Formula  Symmetry  System  Functional  Remark  ΔEB(Zn 2p) relative to the perfect crystal [eV]
monoclinic InGaZnO4  #10  Zn_Ga, Ga and Zn ordered in rows, charge -1, atom: Zn with 5 O at 1.98 to 2.33 Å, part of the defect  PBEsol ΔSCF on r²SCAN geometries  such values missed their lab check, which had only other elements  -0.56